Simulation summary

Compound; Case; Functional; Remark; Result
amorphous In-Ga mixed oxide with a molar In-to-Ga ratio of 3:1; "O atom (bonded to 3 In and 1 Ga; 3.73 Å from the defect) at an O vacancy with one H 3.2 Å away (charge -1; as H on metal; the missing O was bonded to 4 In; the metals nearest to the vacant site are In at 1.8 Å, In at 1.8 Å, In at 2.4 Å, In at 3.8 Å and In at 3.8 Å)"; r2SCAN; "such values missed their lab check; a learned potential made the glass; metals trap two of the electrons, and in HSE06 such forms are almost never as stable as charge +1"; "quadrupole coupling C_Q of ¹⁷O 3.81 MHz; field-gradient asymmetry η 0.53"
amorphous In-Ga mixed oxide with a molar In-to-Ga ratio of 1:2; "O atom (bonded to 3 Ga; 2.79 Å from the defect) at an O vacancy holding one H (charge -1; as H on metal; the missing O was bonded to 1 In and 3 Ga; nearest metals Ga at 1.7 Å, Ga at 1.9 Å, Ga at 2.2 Å, In at 2.5 Å and Ga at 3.4 Å)"; HSE06 on r²SCAN geometries; "such values missed their lab check; a learned potential made the glass; it may ionize in a larger cell; metals trap two of the electrons, and in HSE06 such forms are almost never as stable as charge +1"; quadrupole coupling C_Q of ¹⁷O -5.15 MHz
a-InGaZnO4 cooled at a rate of 3 × 10¹² K/s; "O atom (bonded to 3 In and 1 Zn; 3.22 Å from the defect) at an O vacancy holding one H (charge +1; as H on metal; the missing O was bonded to 1 In, 1 Ga and 1 Zn; nearest metals Ga at 1.9 Å, Zn at 1.9 Å, In at 2.2 Å, Ga at 3.5 Å and Ga at 3.5 Å)"; r2SCAN; "such values missed their lab check; a learned potential made the glass"; "quadrupole coupling C_Q of ¹⁷O 2.81 MHz; field-gradient asymmetry η 0.89"
amorphous In-Ga-Zn-O (In:Ga:Zn = 2:3:1); O atom (bonded to 3 Ga at 1.85 to 1.94 Å), quenched structure 8, no defects; r2SCAN; "such values missed their lab check; a learned potential made the glass"; "quadrupole coupling C_Q of ¹⁷O 4.07 MHz; field-gradient asymmetry η 0.72"
amorphous In-Ga-Zn-O (In:Ga:Zn = 3:2:1); "O atom (bonded to 2 Ga and 1 Zn; 2.86 Å from the defect) at interstitial H (charge -1; as H on metal; nearest metals Zn at 1.7 Å, In at 1.8 Å, In at 2.6 Å, In at 3.3 Å and Ga at 3.7 Å)"; LAK on r²SCAN geometries; "such values missed their lab check; a learned potential made the glass; usually not the lowest form at this charge"; quadrupole coupling C_Q of ¹⁷O 4.60 MHz
amorphous In-Zn mixed oxide with a molar In-to-Zn ratio of 2:1; O atom (bonded to 2 In and 2 Zn at 1.97 to 2.23 Å), quenched structure 7, no defects; r2SCAN; "such values missed their lab check; a learned potential made the glass"; "quadrupole coupling C_Q of ¹⁷O 2.38 MHz; field-gradient asymmetry η 0.47"
amorphous In-Ga-Zn-O (In:Ga:Zn = 1:3:6); O atom (bonded to 4 Zn at 1.93 to 2.04 Å) (the lower in coupling of 2 such), quenched structure 6, no defects; r2SCAN; "such values missed their lab check; a learned potential made the glass"; "quadrupole coupling C_Q of ¹⁷O 0.88 MHz; field-gradient asymmetry η 0.42"
amorphous Ga-Zn mixed oxide with a molar Ga-to-Zn ratio of 2:1; "O atom (bonded to 2 Ga and 2 Zn; 3.24 Å from the defect) at interstitial H (charge -1; as a hydroxyl; nearest metals Ga at 2.4 Å, Zn at 2.5 Å, Zn at 2.7 Å, Ga at 3.2 Å and Ga at 3.2 Å)"; HSE06 on r²SCAN geometries; "such values missed their lab check; a learned potential made the glass; metals trap two of the electrons"; quadrupole coupling C_Q of ¹⁷O 2.13 MHz
amorphous In-Ga-Zn-O (In:Ga:Zn = 1:3:2); "O atom (bonded to 1 In and 2 Ga; 2.78 Å from the defect) at interstitial H (charge +1; as a hydroxyl; nearest metals Ga at 2.4 Å, Ga at 2.5 Å, Ga at 2.5 Å, Zn at 2.6 Å and In at 3.1 Å)"; LAK on r²SCAN geometries; "such values missed their lab check; a learned potential made the glass"; quadrupole coupling C_Q of ¹⁷O 4.33 MHz
amorphous In-Ga-Zn oxide (In:Ga:Zn = 4:1:1); "O atom (neighbours In at 2.10 Å (which has 6 O), In at 2.13 Å (6 O), In at 2.18 Å (5 O), In at 2.39 Å (4 O); 3.07 Å from the defect) at an O vacancy (charge 0; the missing O was bonded to 4 In; nearest metals In at 1.9 Å, In at 2.2 Å, In at 2.3 Å, In at 2.7 Å and In at 3.9 Å)"; LAK on r²SCAN geometries; "such values missed their lab check; a learned potential made the glass"; "quadrupole coupling C_Q of ¹⁷O 2.80 MHz; field-gradient asymmetry η 0.58"
amorphous Ga-Zn mixed oxide with a molar Ga-to-Zn ratio of 1:1; "O atom (bonded to 1 Ga and 3 Zn; 3.46 Å from the defect) at an O vacancy holding one H (charge -1; as H on metal; the missing O was bonded to 1 Ga and 3 Zn; nearest metals Zn at 1.7 Å, Ga at 1.7 Å, Zn at 1.8 Å, Zn at 2.1 Å and Zn at 3.7 Å)"; LAK on r²SCAN geometries; "such values missed their lab check; a learned potential made the glass; it may ionize in a larger cell; metals trap two of the electrons"; quadrupole coupling C_Q of ¹⁷O -1.71 MHz
amorphous Ga-Zn mixed oxide with a molar Ga-to-Zn ratio of 1:5; O atom (bonded to 1 Ga and 3 Zn at 1.93 to 2.07 Å), quenched structure 3, no defects; r2SCAN; "such values missed their lab check; a learned potential made the glass"; "quadrupole coupling C_Q of ¹⁷O -2.48 MHz; field-gradient asymmetry η 0.10"
amorphous Ga-Zn mixed oxide with a molar Ga-to-Zn ratio of 1:2; "O atom (bonded to 1 Ga and 3 Zn; 3.73 Å from the defect) at an O vacancy (charge +2; the missing O was bonded to 1 Ga and 3 Zn; nearest metals Ga at 1.8 Å, Zn at 2.2 Å, Zn at 2.3 Å, Zn at 2.3 Å and Zn at 3.1 Å)"; LAK on r²SCAN geometries; "such values missed their lab check; a learned potential made the glass"; quadrupole coupling C_Q of ¹⁷O 2.37 MHz
amorphous In-Ga-Zn-O (In:Ga:Zn = 5:1:6); "O atom (bonded to 1 In and 3 Zn; 2.89 Å from the defect) at interstitial H (charge +1; as a hydroxyl; nearest metals In at 2.6 Å, Zn at 2.7 Å, In at 2.8 Å, In at 2.8 Å and Ga at 2.9 Å)"; LAK on r²SCAN geometries; "such values missed their lab check; a learned potential made the glass"; quadrupole coupling C_Q of ¹⁷O -1.46 MHz
amorphous In-Ga-Zn oxide (In:Ga:Zn = 2:1:3); "O atom (bonded to 3 In and 1 Zn; 1.74 Å from the defect) at an O vacancy holding two H (charge +2; as one H on metal and a hydroxyl; the missing O was bonded to 2 In and 2 Zn; nearest metals In at 2.1 Å, In at 2.2 Å, Zn at 2.6 Å, Zn at 3.1 Å and Zn at 3.2 Å)"; HSE06 on r²SCAN geometries; "such values missed their lab check; a learned potential made the glass"; quadrupole coupling C_Q of ¹⁷O -1.37 MHz
amorphous In-Zn oxide (In:Zn = 5:1); "O atom (bonded to 3 In and 1 Zn; 3.97 Å from the defect) at an O vacancy holding one H (charge +1; as H on metal; the missing O was bonded to 4 In; nearest metals In at 2.0 Å, In at 2.3 Å, In at 2.5 Å, In at 2.9 Å and Zn at 3.4 Å)"; HSE06 on r²SCAN geometries; "such values missed their lab check; a learned potential made the glass"; quadrupole coupling C_Q of ¹⁷O 1.78 MHz
amorphous In-Ga-Zn-O (In:Ga:Zn = 3:1:1); "O atom (bonded to 3 In; 3.20 Å from the defect) at interstitial H (charge +1; as a hydroxyl; nearest metals Ga at 2.4 Å, In at 2.6 Å, Ga at 2.6 Å, In at 2.9 Å and In at 2.9 Å)"; HSE06 on r²SCAN geometries; "such values missed their lab check; a learned potential made the glass"; quadrupole coupling C_Q of ¹⁷O 4.98 MHz
amorphous In-Ga mixed oxide with a molar In-to-Ga ratio of 1:5; "O atom (bonded to 3 Ga; 3.62 Å from the defect) at an O vacancy holding two H (charge +2; as one H on metal and a hydroxyl; the missing O was bonded to 1 In and 2 Ga; nearest metals Ga at 1.8 Å, Ga at 1.9 Å, In at 2.5 Å, Ga at 3.2 Å and Ga at 3.6 Å)"; r2SCAN; "such values missed their lab check; a learned potential made the glass"; "quadrupole coupling C_Q of ¹⁷O 6.14 MHz; field-gradient asymmetry η 0.24"
amorphous In-Zn mixed oxide with a molar In-to-Zn ratio of 1:1; "O atom (bonded to 1 In and 3 Zn; 3.36 Å from the defect) at interstitial H (charge +1; as a hydroxyl; nearest metals Zn at 2.3 Å, Zn at 2.3 Å, Zn at 2.6 Å, In at 2.6 Å and In at 2.8 Å)"; HSE06 on r²SCAN geometries; "such values missed their lab check; a learned potential made the glass"; quadrupole coupling C_Q of ¹⁷O -2.00 MHz
amorphous In-Ga-Zn-O (In:Ga:Zn = 1:2:1); O atom (bonded to 1 In, 1 Ga and 1 Zn at 1.82 to 2.05 Å), quenched structure 6, no defects; r2SCAN; "such values missed their lab check; a learned potential made the glass"; "quadrupole coupling C_Q of ¹⁷O 4.98 MHz; field-gradient asymmetry η 0.57"
amorphous-phase Ga2O3; "O atom (neighbours Ga at 1.78 Å (which has 4 O), Ga at 1.81 Å (4 O); 3.04 Å from the defect) at an O vacancy with one H 2.5 Å away (charge -1; as H on metal; the missing O was bonded to 3 Ga; the metals nearest to the vacant site are Ga at 1.1 Å, Ga at 1.6 Å, Ga at 2.5 Å, Ga at 3.1 Å and Ga at 3.4 Å)"; r2SCAN; "such values missed their lab check; a learned potential made the glass; metals trap two of the electrons; the sign means little, as η is near 1"; "quadrupole coupling C_Q of ¹⁷O 5.29 MHz; field-gradient asymmetry η 0.94"
amorphous In-Zn mixed oxide with a molar In-to-Zn ratio of 1:2; "O atom (bonded to 1 In and 2 Zn; 2.94 Å from the defect) at interstitial H (charge +1; as a hydroxyl; nearest metals Zn at 2.2 Å, In at 2.5 Å, In at 2.7 Å, Zn at 2.8 Å and Zn at 2.9 Å)"; HSE06 on r²SCAN geometries; "such values missed their lab check; a learned potential made the glass"; quadrupole coupling C_Q of ¹⁷O 4.13 MHz
amorphous In-Ga-Zn oxide (In:Ga:Zn = 4:2:3); "O atom (bonded to 2 In and 2 Zn; 3.38 Å from the defect) at an O vacancy with one H 3.4 Å away (charge -1; as H on metal; the missing O was bonded to 1 In, 1 Ga and 2 Zn; the metals nearest to the vacant site are In at 1.4 Å, In at 2.1 Å, In at 2.1 Å, Zn at 3.0 Å and Ga at 3.4 Å)"; HSE06 on r²SCAN geometries; "such values missed their lab check; a learned potential made the glass; metals trap two of the electrons, and in HSE06 such forms are almost never as stable as charge +1"; quadrupole coupling C_Q of ¹⁷O -1.96 MHz
amorphous Ga-Zn mixed oxide with a molar Ga-to-Zn ratio of 5:1; "O atom (neighbours Ga at 1.81 Å (which has 3 O), Zn at 1.89 Å (4 O), Ga at 2.00 Å (5 O); 2.78 Å from the defect) at an O vacancy holding one H (charge +1; as H on metal; the missing O was bonded to 3 Ga; nearest metals Ga at 1.6 Å, Ga at 2.0 Å, Ga at 3.0 Å, Ga at 3.1 Å and Zn at 3.3 Å)"; HSE06 on r²SCAN geometries; "such values missed their lab check; a learned potential made the glass; includes a lasting rearrangement of the glass"; "quadrupole coupling C_Q of ¹⁷O 3.86 MHz; field-gradient asymmetry η 0.66"